DFT results

formula  symmetry  case  method  density of states N(E) averaged over approximately EF ± 0.4 eV [states/eV per atom]
Pd12AgSn3  P4/mmm, #123  Sb dopant on a Sn site (SbSn) (site 1 of 2), 1 in 6  hybrid DFT (HSE06)  0.437